Within HSEsol, the (010) surface of Ba2CN2Br2 (space group C2/m) (9.2 Å film) is found to have a calculated band gap of 4.04 eV. Within r2SCAN, AlAs$_{4}$Ga$_{7}$P$_{4}$ (space group R3m, No. 160) is found to have a lattice constant a of 3.932 Å and a lattice constant c of 77.05 Å.